{"formula": "Ba7Sr6Hg(O2)14", "sg": "No. 2", "case": "gap: HSE06, wavelength: 589, thickness: 500", "xc": "r2SCAN with independent particles and HSE06's gap", "optical absorption coefficient α at 589 nm [per μm]": 0.00, "maximum theoretical power conversion efficiency (PCE) of a solar absorber layer 500 nm thick [%]": 2.0, "independent-particle electronic dielectric constant": 3.31, "Abbe number Vd": 28.8}
{"formula": "KNd2CuS4", "sg": "Cmcm", "case": "gap: HSE06, wavelength: 589, thickness: 500", "xc": "r2SCAN with independent particles and HSE06's gap", "optical absorption coefficient α at 589 nm [per μm]": 0.89, "maximum theoretical power conversion efficiency (PCE) of a solar absorber layer 500 nm thick [%]": 12.2, "independent-particle electronic dielectric constant": 5.67}